DFT results

SrCa₄MgS₆ (space group C2/m) was studied in HSE06, where its mean distance from the S site to its 6 nearest neighbours equals 2.844 Å. GaBPAs (space group R3m) was studied in PET-MAD-S 1.6 (machine-learned potential), where its elastic constant C44 equals 68.11 GPa, its Poisson's ratio (Hill average) equals 0.209, its Vickers hardness (empirical estimate) equals 11.29 GPa, its longitudinal speed of sound in a polycrystal equals 6.650 km/s, its transverse speed of sound in a polycrystal equals 4.032 km/s and its elastic Debye temperature equals 517.7 K. Within PET-MAD-S 1.6 (machine-learned potential), Ga₄GeSb₂Se (space group I4̄2m) is found to have a lowest optical phonon at the zone centre (negative if imaginary) of 61.68 cm⁻¹. Sc₃Mn₂IrSnGe₂ (space group Amm2) (+4.5% strain along [010], no Poisson relaxation) was studied in PBEsol+DMFT, where its largest lasting moment of a d shell in the paramagnet equals 3.162 μB and its largest instantaneous moment of a d shell equals 3.391 μB. Within PBEsol, Nb₂Ti₃V₄ (space group P3̄m1) is found to have a bulk modulus of 155 GPa. Ti₄FeAu (space group P4/mmm) was studied in RPA@r²SCAN, where its formation energy equals -0.26 eV/atom. Within LDA, NiCu (space group P3m1) (P = 2 GPa) is found to have a density of states within about 0.2 eV of the Fermi level of 1.188 states/eV per atom, a mean Fermi velocity of 2.401 10⁵ m/s, a spin polarisation near the Fermi level of -52.28 % and a largest spin moment on one atom of 0.359 μB. Within PET-MAD-S 1.6 (machine-learned potential), Ti₁₀Zn₈InGa (space group I4/mmm) is found to have an elastic constant C44 of 83.86 GPa, a Poisson's ratio (Hill average) of 0.305, a longitudinal speed of sound in a polycrystal of 5.132 km/s, a transverse speed of sound in a polycrystal of 2.718 km/s and an elastic Debye temperature of 361.6 K. Within LDA, IrTl₂BiO₈ (space group Cmmm) is found to have a net magnetic moment of 0.08 μB/atom. Within r2SCAN, In₃BN₂P₂ (space group P3m1) (-1.2% isotropic strain within the (0001) plane) is found to have a lattice constant a of 3.548 Å, a lattice constant c of 12.30 Å, a density of 5.513 g/cm³, a mean distance to the nearest neighbour of 2.039 Å, a shortest distance from In to its first shell of neighbours of 2.125 Å and a longest distance from In to its first shell of neighbours of 2.189 Å. Within PBEsol, AgAlGeS4 (space group I-4) (+1% uniaxial strain along [001]) is found to have a hole mass (harmonic mean over directions) of 1.262 m_e, a median energy of the optical transitions of 5.476 eV, an energy relative to the unstrained cell of 0.172 meV/atom and a uniaxial stress, positive in tension of 0.258 GPa. C₈H₃₂B₆CrO₂ (space group P2₁/c) (P = 6 GPa) was studied in HSE06 (remark: not the ground state; doubtful: the run may have ended in a false, metastable or unconverged electronic or spin state), where its calculated band gap equals 3.40 eV.